Computed values

Q: What does MACE-MPA-0 (machine-learned potential) give for Y$_4$PSe$_2$O (P2/m)?
A: The E$_f$ is -1.98 eV/atom.

Task: estimate the PBEsol+D3(BJ) result for La$_2$AsN (P4/mmm).
Answer: E$_f$ -1.12 eV/atom

Task: estimate the WC result for Sn$_2$Ge$_2$Si$_3$ (R3m) (remark: doubtful: it includes the strain energy of another functional's geometry).
Answer: E$_f$ 0.11 eV/atom

Task: estimate the DFT (PBEsol) result for La$_3$Cu$_2$Li$_4$ (C2/m).
Answer: E$_f$ 0.05 eV/atom

Task: estimate the r2SCAN meta-GGA result for K$_2$TaNbO$_6$ (Imm2).
Answer: E$_f$ -2.89 eV/atom

Task: estimate the DFT-LDA result for Sc$_2$Mn$_3$Fe (P6$_3$/mmc) (remark: doubtful: it includes the strain energy of another functional's geometry).
Answer: E$_f$ -0.24 eV/atom

Q: What does r2SCAN+D3(BJ) give for Zr$_2$PtS$_4$Se$_2$ (Cm)?
A: The E$_f$ is -1.30 eV/atom.

Task: estimate the PET-OMat-S (machine-learned potential) result for Mg$_2$Sn$_2$STe$_3$ (P4mm).
Answer: E$_f$ -0.56 eV/atom

Task: estimate the SevenNet-0 (machine-learned potential) result for BaPdMnGa (R3m).
Answer: E$_f$ -0.30 eV/atom

Task: estimate the SevenNet-0 (machine-learned potential) result for MnNi$_2$ (P2$_1$/m).
Answer: E$_f$ -0.10 eV/atom

Q: What does r2SCAN meta-GGA give for Mn$_2$Au$_{10}$AlIn (I4/mmm) (spins ferromagnetic)?
A: The E$_f$ is -0.19 eV/atom.

Q: What does DFT (PBEsol) give for Mg$_2$Zn$_5$O$_7$ (Imm2)?
A: The E$_f$ is -1.83 eV/atom.

Task: estimate the r2SCAN meta-GGA result for Ga$_5$Al$_2$N$_7$ (Imm2) (Imm2 order with 43% unlike pairs).
Answer: E$_f$ -0.96 eV/atom

Task: estimate the vdW-DF-C09 result for TiO2-II (Pbcn).
Answer: E$_f$ -3.40 eV/atom
In the lab, TiO2 (phase not stated) shows a formation enthalpy of -944.7 kJ/mol (298 K).

Task: estimate the r2SCAN meta-GGA result for Mg$_2$Hg$_2$BeZn$_3$S$_8$ (Pm).
Answer: E$_f$ -0.92 eV/atom

Task: estimate the HSE06 hybrid DFT result for MgZr$_2$Pt$_4$Zn (R$\bar{3}$m) (remark: doubtful: it includes the strain energy of another functional's geometry).
Answer: E$_f$ -1.03 eV/atom

Q: What does HSE06 hybrid DFT give for SrBi$_2$NbO$_6$ (R3) (remark: doubtful: it includes the strain energy of another functional's geometry)?
A: The E$_f$ is -1.95 eV/atom.

Q: What does SOGGA11 give for Cd$_4$SnSiO$_8$ (P2/m) (remark: doubtful: it includes the strain energy of another functional's geometry)?
A: The E$_f$ is -1.12 eV/atom.

Task: estimate the RPA@r2SCAN result for Au2WSe (R-3m) (remark: doubtful: it includes the strain energy of another functional's geometry).
Answer: E$_f$ 0.86 eV/atom

Task: estimate the TM result for Hg2SeTe (I212121) (remark: doubtful: it includes the strain energy of another functional's geometry).
Answer: E$_f$ -0.09 eV/atom

Task: estimate the r2SCAN meta-GGA result for CuZrN$_2$ (P3m1).
Answer: E$_f$ -0.69 eV/atom

Q: What does optPBE-vdW give for SiNi3Ge2 (P3m1) (remark: doubtful: it includes the strain energy of another functional's geometry)?
A: The E$_f$ is -0.08 eV/atom.

Q: What does HSE06 hybrid DFT give for WCoFe$_6$ (Fmmm) (remark: doubtful: it relaxed to a cell whose proportions differ from the given one's by over 8%)?
A: The E$_f$ is 0.19 eV/atom.

Task: estimate the HSE06 hybrid DFT result for Sc$_4$Bi$_2$PSe (P4/mmm).
Answer: E$_f$ -1.18 eV/atom